## amorphous InGaZnO4, Zn atom (neighbours O at 1.98, 1.98, 2.02 and 2.05 Å; nearest metal Ga at 2.98 Å; 2.67 Å from the defect) at an O vacancy (charge +2; the missing O was bonded to 1 In, 1 Ga and 1 Zn; nearest metals Ga at 2.3 Å, In at 2.5 Å, Zn at 2.7 Å, Ga at 2.7 Å and Ga at 3.2 Å)
LAK on r2SCAN geometries results
remark: such values missed their lab check; a learned potential made the glass
⁶⁷Zn NQCC (C_Q): 49.6 MHz
electric field gradient asymmetry parameter: 0.15